DFT results

[HSE06] ZrTiPbS2 (space group Cmcm) (remark: without LO-TO splitting): highest Γ-point phonon frequency = 398 1/cm
[PBEsol] BaIrSiO6 (space group P312) (remark: doubtful; without LO-TO splitting): highest Γ-point phonon frequency = 735 1/cm
[r2SCAN] tin silicide SnSi4 (space group I-4m2) (remark: without LO-TO splitting): highest Γ-point phonon frequency = 478 1/cm
[MACE-MPA-0 (machine-learned potential)] Ge7Si3 (space group R3m), +1.6% biaxial strain in the (11-20) plane (remark: without LO-TO splitting): highest Γ-point phonon frequency = 368 1/cm
[SevenNet-0 (machine-learned potential)] Sc6WO12 (space group R-3), +1.8% shear strain between [1-100] and [0001] (remark: without LO-TO splitting): highest Γ-point phonon frequency = 781 1/cm
[r²SCAN+D3(BJ)] magnesium vanadium oxide Mg2V2O7 (space group C2/m) (remark: without LO-TO splitting): highest Γ-point phonon frequency = 938 1/cm
[PBEsol] strontium mercury silicide SrHgSi (space group P63/mmc), +0.8% uniaxial strain along [0001] (remark: without LO-TO splitting): highest Γ-point phonon frequency = 267 1/cm
[PET-MAD-S 1.6 (machine-learned potential)] RaAgSF (space group P4/nmm) (remark: without LO-TO splitting): highest Γ-point phonon frequency = 270 1/cm